Simulation summary

harmonic transition-state theory on rev-vdW-DF2 gives the dissociation step *Co(C2H4)Cl → *CoCl + *C2H4 on the (110) facet of CoAl terminated by both Al and Co (remark: this method missed its lab check on barriers; the program warned about an electronic state) a log10 of the backward rate constant in s⁻¹ (300 °C, per site at unit coverages) of 5.4.
harmonic transition-state theory on rev-vdW-DF2 gives the reaction Al(hfac)I2* → Al(hfac)I* + I* on Al-terminated θ-CuAl2(001) (hfac: hexafluoroacetylacetonate) (remark: this method missed its lab check on barriers; an earlier saddle may be higher) a log10 of the backward rate constant in s⁻¹ (300 °C, per site at unit coverages) of 10.9 and a log10 of the reaction probability per collision from the gas (300 °C) of 0.0.
harmonic transition-state theory on optB88-vdW//rev-vdW-DF2 predicts that the elementary step SiO* → O* + Si* on the Si-terminated TaSi2(10-12) slab (remark: the same calculation in rev-vdW-DF2 missed its lab check on barriers; the surface itself rearranges) has a log10 of the backward rate constant in s⁻¹ (300 °C, per site at unit coverages) of 4.8.
harmonic transition-state theory on RPBE//rev-vdW-DF2 predicts that the reaction Ru(EtCp)(dmpd)* → Ru(cyclo[C(CHCH3)CHCHCHCH])(dmpd)* + H* on Ru(10-11) (dmpd: 2,4-dimethylpentadienyl) (remark: close to its periodic image, so may depend on the cell's size) has a log10 of the backward rate constant in s⁻¹ (300 °C, per site at unit coverages) of -5.5.
harmonic transition-state theory on optB88-vdW//rev-vdW-DF2 gives the reaction Ni(tmeda)Cl* + AlH(CH3)2Cl* → Ni(tmeda)(CH3)Cl* + AlH(CH3)Cl* on Al/Ni-terminated NiAl(110) (tmeda: tetramethylethylenediamine) (remark: the same calculation in rev-vdW-DF2 missed its lab check on barriers; a bond is so stretched that an adsorbate may be little more than its pieces; only an estimate, as no saddle converged; further bonds break past the saddle) a log10 of the backward rate constant in s⁻¹ (300 °C, per site at unit coverages) of 3.2.
harmonic transition-state theory on r2SCAN+rVV10//rev-vdW-DF2 predicts that the reaction Ti(N(CH3)2)* → Ti(CH3NCH2)* + H* on Al-terminated γ-TiAl(110) (remark: the same calculation in rev-vdW-DF2 missed its lab check on barriers; the barrier may be too low, as DFT didn't follow the whole path; the slab's lower magnetic state isn't used) has a log10 of the backward rate constant in s⁻¹ (300 °C, per site at unit coverages) of 4.6.
harmonic transition-state theory on optB88-vdW//rev-vdW-DF2 gives the reaction MoCp(CO)2* → MoCp(CO)* + CO* on Mo(110) (remark: the same calculation in rev-vdW-DF2 missed its lab check on barriers; close to its periodic image, so may depend on the cell's size) a log10 of the backward rate constant in s⁻¹ (300 °C, per site at unit coverages) of 11.7.
harmonic transition-state theory on rev-vdW-DF2 gives the reaction Pt(CH3)2(Cp)* → Pt(CH3)(Cp)* + CH3* on Si-terminated PtSi(011) (axes b < a < c) (remark: this method missed its lab check on barriers; the surface itself rearranges; the barrier may be far too high, as the path may not begin at the reactant's lowest pose) a log10 of the backward rate constant in s⁻¹ (300 °C, per site at unit coverages) of -3.3.
harmonic transition-state theory on r2SCAN+rVV10//rev-vdW-DF2 predicts that the transfer of one chlorine atom from adsorbed MoCl4 to the Mo/N-terminated β-Mo2N(001) surface to leave adsorbed MoCl3 (remark: the same calculation in rev-vdW-DF2 missed its lab check on barriers; it probably has a faster way to split) has a log10 of the backward rate constant in s⁻¹ (300 °C, per site at unit coverages) of 8.6 and a log10 of the reaction probability per collision from the gas (300 °C) of 0.0.
harmonic transition-state theory on r2SCAN+rVV10//rev-vdW-DF2 predicts that TiBr(ads) + H(ads) → Ti(ads) + HBr(ads) on Al-terminated Al3Ti(110) (remark: the same calculation in rev-vdW-DF2 missed its lab check on barriers; the saddle is mainly another motion than the bond's breaking) has a log10 of the backward rate constant in s⁻¹ (300 °C, per site at unit coverages) of 12.2.
harmonic transition-state theory on rev-vdW-DF2 predicts that SiHN(C(CH3)(NCH(CH3)2))(CH(CH3)2)* → iPr-amd* + SiH* on the Ni/Si-terminated NiSi(111) surface (iPr-amd: N,N'-diisopropylacetamidinate) (remark: this method missed its lab check on barriers; the saddle has no imaginary mode on a rigid slab) has a log10 of the backward rate constant in s⁻¹ (300 °C, per site at unit coverages) of 1.4.
harmonic transition-state theory on r2SCAN+rVV10//rev-vdW-DF2 gives dissociation of adsorbed CH2NH2 into CHNH2* and H* on Si-terminated t-MoSi2(112) (tetragonal) (remark: the same calculation in rev-vdW-DF2 missed its lab check on barriers; the surface itself rearranges) a log10 of the backward rate constant in s⁻¹ (300 °C, per site at unit coverages) of 1.9.